compound	symmetry	theory	remark	top zone-centre optical mode [cm⁻¹]
monoclinic Ga4AlN3P2	C2, No. 5	PET-OMat-S (machine-learned potential)	without LO-TO splitting	613
PtPdTe3Se	P3m1	rVV10	without LO-TO splitting	178
rhombohedral Sc4HfN4	R-3m, No. 166	r2SCAN	without LO-TO splitting	577
monoclinic Na2HgF4	C2/m, No. 12	SevenNet-0 (machine-learned potential)	without LO-TO splitting	397
tetragonal Ru4NiAl5	P4/mmm, No. 123	PBEsol	without LO-TO splitting	363
orthorhombic V11Co	Immm, No. 71	MEAM (force field)	without LO-TO splitting	249
rhombohedral Mg4PdAu2	R-3m, No. 166	PBEsol	without LO-TO splitting	281
cubic PdCuZnAl	F-43m, No. 216	PBEsol	without LO-TO splitting	269
tetragonal Cs2PbCl2At2	I4/mmm, No. 139	PET-MAD-S 1.6 (machine-learned potential)	without LO-TO splitting	125
RbMgAgTe2	I-4m2	SevenNet-0 (machine-learned potential)	without LO-TO splitting	197
AuAg6Zn2	C2/m	PBEsol	without LO-TO splitting	191
tetragonal CsIF	I4/mmm, No. 139	PBEsol	without LO-TO splitting	252